Calculated properties

Calculations on ordered Sc₀.₅In₀.₅N (Pmm2) (biaxially strained by +1.5% in the (001) plane) with PBEsol yield a longest center-to-vertex distance in the N coordination polyhedron of 2.341 Å and an out-of-plane strain normal to (001) of -0.846 %.
With BLYP, we obtain for ordered Ge₀.₅Sn₀.₅O₂ (Cmmm) an average volume per atom of 12 Å³/atom.
With GFN1-xTB (tight binding), we obtain for ordered GaAs₀.₇₅P₀.₂₅ (P4̄3m) an average volume per atom of 24 Å³/atom.
Calculations on ordered Sn₀.₂₅Ge₀.₁₂₅Si₀.₆₂₅ (Cmm2) with r²SCAN (remark: doubtful: it includes the strain energy of another functional's geometry) yield a ΔH_f of 0.1 eV/atom.
With GFN1-xTB (tight binding), we obtain for In₄NPAs₂ (P4̄2m) (under an applied pressure of 2 GPa) an average volume per atom of 24 Å³/atom.
Calculations on Ni₆Al₂BiSb (Pmm2) with MACE-MPA-0 (machine-learned potential) yield a ΔH_f of -0.1 eV/atom.
Calculations on ordered Ta₀.₅Nb₀.₅P (Imm2) (biaxially strained by +1% in the (001) plane) with SevenNet-l3i5 (machine-learned potential) yield an energy difference ΔE with respect to the unstrained lattice of 3.671 meV per atom and a mean in-plane stress σ_∥ (positive = tensile) of 3.651 GPa.
With HSEsol, we obtain for ordered SrZr₀.₅Ti₀.₅O₃ (P4/mmm) a calculated min. direct gap of 3.567 eV.
Calculations on PbCu2S2 (I4/mmm) with AM05 yield an elastic stiffness c33 of 116.9 GPa, an elastic stiffness c44 of 22.49 GPa, a ν_VRH of 0.343, a polycrystalline longitudinal sound velocity of 3.928 km s⁻¹, an isotropic aggregate V_S of 1.920 km s⁻¹ and a θ_D from the mean sound velocity of 247.3 K.
With PBEsol, we obtain for NbW (Pm3̄m) an a of 3.204 Å, a crystal density of 13.97 g/cm^3 and an average nearest-neighbor distance of 2.775 Å.
Calculations on FePtNi₄ (P3m1) with PBE yield a magnetic moment per atom of 0.9 Bohr magnetons per atom.
With PBE, we obtain for Hf₂TiS₆ (P3̄m1) an electron effective mass of 0.82 m0.
With PBEsol, we obtain for InAlO₃ (R32) (-4.5% biaxial strain parallel to (0001), zero out-of-plane strain) an energy difference ΔE with respect to the unstrained lattice of 79.82 meV per atom and a mean in-plane stress σ_∥ (positive = tensile) of -29.20 GPa.
With r²SCAN, we obtain for SnSi2CGe2 (P3m1) (+2% biaxial strain in the (0001) plane) an a of 3.876 Å, a lattice parameter c of 9.279 Å, a crystal density of 4.568 g/cm^3, an average nearest-neighbor distance of 2.213 Å, a smallest first-neighbour distance of germanium of 2.381 Å and a longest center-to-vertex distance in the Ge coordination polyhedron of 2.648 Å.
Calculations on ordered Mg₀.₅Cd₀.₂₅Zn₀.₂₅O (P4/mmm) with WC yield a ΔH_f of -1.9 eV/atom.
Calculations on Sn4SSe2Te (Pmm2) (+1% biaxial strain in the (001) plane) with LDA yield an energy difference ΔE with respect to the unstrained lattice of 1.768 meV per atom and a mean in-plane stress σ_∥ (positive = tensile) of 1.043 GPa.
Calculations on a freestanding sheet of ordered InSe₀.₅S₀.₅ (+1% in-plane biaxial strain) with PBE (remark: doubtful) yield an E_vac − E_CBM of 4.8 eV.
Calculations on L12 Ni3Pt (Pm-3m) with PBEsol yield a bulk modulus of 236 GPa.
Calculations on NiPd (P6̄m2) with revPBE yield an average volume per atom of 14 Å³/atom.
With PET-MAD-S 1.6 (machine-learned potential), we obtain for ordered Ta₀.₅Nb₀.₅S₄ (P422) an elastic stiffness c44 of 44.84 GPa.
Calculations on ordered Hf₀.₂₅Zr₀.₇₅O₂ (Amm2) (biaxially strained by +0.75% in the (001) plane) with PET-OMAD-S+D3(BJ) (machine-learned potential) yield an energy difference ΔE with respect to the unstrained lattice of 2.116 meV per atom and a mean in-plane stress σ_∥ (positive = tensile) of 4.133 GPa.
Calculations on monoclinic LiYO₂ (biaxially strained by +1.2% in the (001) plane) with GLLB-SC yield a calculated electronic band gap of 7.6 eV.
With PBEsol, we obtain for K₂WAgBr₆ (Fm3̄m) (under an applied pressure of 2 GPa) an a of 10.39 Å, a crystal density of 5.028 g/cm^3, an average nearest-neighbor distance of 2.764 Å, a smallest first-neighbour distance of potassium of 3.675 Å, a longest center-to-vertex distance in the K coordination polyhedron of 3.675 Å and a ΔV/V of -5.053 %.
With r²SCAN, we obtain for Li₂AlPTe (P4/mmm) a ΔH_f of -0.6 eV/atom.